Simulation summary

- GaB2As3 [Imm2]: PBE directionally averaged hole effective mass (harmonic mean) 0.200 m₀